crystal	symmetry	theory	result
Ga3GeIn4Zn4	P1, triclinic	DFT (PBEsol)	ρ 7.137 g cm⁻³; mean nearest-neighbour distance 2.651 Å; lattice constant a 5.247 Å; lattice parameter b 6.345 Å; unit-cell edge length c 7.740 Å; mean interatomic distance between gallium and its 4 nearest neighbouring atoms 2.676 Å
TaSe4	P4/mcc	DFT (r2SCAN)	ρ 7.203 g cm⁻³; mean nearest-neighbour distance 2.575 Å; lattice constant a 5.969 Å; unit-cell edge length c 6.430 Å; mean interatomic distance between selenium and its 5 nearest neighbouring atoms 2.795 Å
AgAl2CuO4	P2/m, monoclinic	hybrid DFT (HSE06)	ρ 5.725 g cm⁻³; mean nearest-neighbour distance 1.910 Å; mean interatomic distance between copper and its 2 nearest neighbouring atoms 1.914 Å; mean interatomic distance between silver and its 2 nearest neighbouring atoms 2.050 Å
Ga2InNb4Pd8Tl	Fmmm, orthorhombic	DFT (r2SCAN)	ρ 10.77 g cm⁻³; mean nearest-neighbour distance 2.758 Å; lattice constant a 5.825 Å; lattice parameter b 11.72 Å; unit-cell edge length c 15.19 Å; mean interatomic distance between indium and its 12 nearest neighbouring atoms 2.833 Å
BaSbP2	C2/m	DFT (r2SCAN)	ρ 4.752 g cm⁻³; mean nearest-neighbour distance 2.555 Å; lattice constant a 10.10 Å; lattice parameter b 7.818 Å; unit-cell edge length c 6.179 Å; lattice parameter β (conventional cell) 113.2 deg
Sc8Ir2Cu3AuIn2	Pm	DFT (r2SCAN)	ρ 7.622 g cm⁻³; mean nearest-neighbour distance 2.765 Å; lattice constant a 8.163 Å; lattice parameter b 4.712 Å; unit-cell edge length c 8.177 Å; lattice parameter β (conventional cell) 109.5 deg
ClF4Ge2IK2	Pm, monoclinic	DFT (PBEsol)	ρ 3.033 g cm⁻³; mean nearest-neighbour distance 2.177 Å; lattice constant a 5.957 Å; lattice parameter b 6.112 Å; unit-cell edge length c 7.328 Å; lattice parameter β (conventional cell) 108.6 deg
LiBaBiI6	P312	DFT (PBEsol)	ρ 4.917 g cm⁻³; mean nearest-neighbour distance 3.010 Å; lattice constant a 7.711 Å; unit-cell edge length c 7.311 Å; mean interatomic distance between iodine and its 3 nearest neighbouring atoms 3.142 Å
MgIn2AlSn2	Ibam	DFT (r2SCAN)	ρ 5.717 g cm⁻³; mean nearest-neighbour distance 2.930 Å; lattice constant a 6.550 Å; lattice parameter b 14.11 Å; unit-cell edge length c 6.518 Å; mean interatomic distance between aluminum and its 12 nearest neighbouring atoms 3.131 Å
CeY3Rh4P4	C2	DFT (r2SCAN)	ρ 6.995 g cm⁻³; mean nearest-neighbour distance 2.554 Å; lattice constant a 5.594 Å; lattice parameter b 14.30 Å; unit-cell edge length c 5.594 Å; lattice parameter β (conventional cell) 90.20 deg
Cl4Cs2I2Sn	I4/mmm, tetragonal	hybrid DFT (HSE06)	ρ 3.758 g cm⁻³; mean nearest-neighbour distance 2.867 Å; lattice constant a 8.056 Å; unit-cell edge length c 10.62 Å; mean shortest distance from Cl to any other atom 2.467 Å
Co6Cr2Ge3Mn	C2/m, monoclinic	DFT (PBEsol)	ρ 8.820 g cm⁻³; mean nearest-neighbour distance 2.456 Å; lattice constant a 8.121 Å; lattice parameter b 5.568 Å; unit-cell edge length c 6.306 Å; lattice parameter β (conventional cell) 105.3 deg